With HSE06-D3(BJ)//r²SCAN+rVV10 with a ωB97M-V cluster correction, we obtain for the reaction O-GaMe2* + iPrOH → O-GaMe(OiPr)* + CH4 (co-reactant's ligand exchange; following O-H* + GaMe3 → O-GaMe2* + CH4; the grafted Ga is bonded to one O and one OH of the surface) on α-cristobalite SiO2(101) with a single-silanol density of 4.9 nm⁻² (in-plane supercell area of 1.63 nm²) (remark: not checked against measurements) a reactant adsorption energy (negative if bound) of -0.98 eV, an energy of the separated products relative to the separated reactants of -0.98 eV, a reaction energy from isolated reactants to adsorbed products (before desorption) of -0.90 eV and a ΔE_des (gaseous product) of -0.07 eV.